Computed values

[PBE+D3(BJ)] MoSeTe in R3m, sheet, 2 layers: mean NN distance = 2.596 angstrom, vertical distance between the top and bottom atoms = 10.12 angstrom, mean interlayer spacing ⟨d⟩ = 6.627 angstrom
[HSE06@PBE] AlInO3 in R3m: computed E_g^dir = 4.120 eV
[r²SCAN] ordered In0.5Al0.5P in P-4m2: lattice parameter a = 4.016 angstrom, lattice parameter c = 11.38 angstrom, density = 3.685 g/cm3, mean NN distance = 2.441 angstrom, shortest interatomic distance d_min = 2.388 angstrom
[PBEsol] La2Rh2Cd in P4/mbm, (100) surface, 11.4 Å film: computed energy gap = 0.00 eV
[PBE] InBP2 in P-4m2: mean atomic volume = 18.1 Å³/atom
[rev-vdW-DF2] ordered W0.5Mo0.5Te2 in Pmn21: E_form = -0.16 eV per atom
[PBEsol] layered LiTiO2 in R-3m: N(E) within ~0.4 eV of E_F = 0.396 states/eV per atom
[PBEsol+D3(BJ)] BiHg3SbS2Cl8 in Cm (remark: doubtful: it includes the strain energy of another functional's geometry): E_form = -0.82 eV per atom
[PBEsol] Ge3C in P-6m2, (11-20) slab, t_film = 3.6 Å: mean NN distance = 2.055 angstrom, film thickness measured between the outermost atomic centers = 3.218 angstrom, shortest interatomic distance d_min = 1.390 angstrom
[PBEsol] CaSrSi in Pnma, neutral Si vacancy, 24-atom supercell, elemental reference states: E_form = 2.51 eV
[PBEsol] NiPd in C2/m: lattice parameter a = 8.747 angstrom, unit cell dimension b = 2.661 angstrom, lattice parameter c = 8.893 angstrom
[PBEsol] 15R-ZnS in R3m, neutral S vacancy (site 3 of 5), 40-atom cell: mean outward displacement of first-shell atoms from the defect site = -0.234 angstrom, displacement d_max of the most displaced host atom = 0.575 angstrom
[r²SCAN+rVV10] FeB-type hafnium monosilicide, (100) slab, t_film = 17.2 Å: work function Φ = 2.81 eV
[PBE+SOC] WSSe in P3m1, two-dimensional (2D) nanosheet, number of layers: 2 (remark: doubtful): effective mass of electrons = 0.42 mₑ
[PET-OMAD-S (machine-learned potential)] Al2AsSb in P3m1: mean atomic volume = 25.9 Å³/atom
[LDA] GaInS3 in R3c: E_form = -0.68 eV per atom
[PBE+D3] Al5GaSb6 in Pm, neutral Ga-on-Al antisite defect (site 3 of 5), 24-atom supercell, elemental reference states (remark: doubtful: it includes the strain energy of another functional's geometry): E_form = 0.02 eV
[PBE] fergusonite lutetium tantalate in C2/c, (010) slab, t_film = 5.4 Å: computed E_g^dir = 3.971 eV
[rSCAN] Nb2ZrHfN4 in Pmm2: N(E) within ~0.4 eV of E_F = 0.358 states/eV per atom
[SevenNet-l3i5 (machine-learned potential)] Zr4S5O3 in Pm: mean atomic volume = 19.5 Å³/atom
[PET-OMat-S (machine-learned potential)] ordered In0.4Ga0.6P in R3m, (11-20) slab, t_film = 7.9 Å: γ_surf = 0.60 J m-2
[PBE] ordered Zn0.5Cd0.5O in P4/mmm, (110) slab, t_film = 6.9 Å: work function Φ = 4.87 eV
[SCAN] NaH4PO5 in P21/m: computed energy gap = 6.01 eV
[HSE06] AlGa3InP5 in R3m, (11-20) slab, t_film = 5.9 Å: computed E_g^dir = 1.327 eV
[PBE] MoP2 in C2/m, (100) surface, 7.4 Å film: work function Φ = 4.67 eV
[PBEsol] aluminum arsenide, (110) thin film, ca. 10 Å thick: ionisation energy = 5.36 eV
[r²SCAN] delafossite CuRhO2 in R-3m, (11-20) surface, 7.7 Å film: EA = 4.63 eV
[r²SCAN] CdBa2As2 in Cmc21: E_form = -1.17 eV per atom
[SevenNet-0 (machine-learned potential)] orthorhombic ruthenium diboride, neutral Ru vacancy, in the boron-rich limit, using a cell of 24 atoms: E_form = 1.75 eV
[PBE+D3(BJ)] MoRe3S5Se3 in Pm: mean atomic volume = 18.1 Å³/atom
[PBEsol] hcp magnesium metal in P63/mmc, Ag on a lattice site, doped with 2.78% silver: N(E) within ~0.4 eV of E_F = 0.388 states/eV per atom
[AM05] TiHfSrBaO6 in Pmmm (remark: doubtful): orientationally averaged effective hole mass (harmonic average) = 1.273 mₑ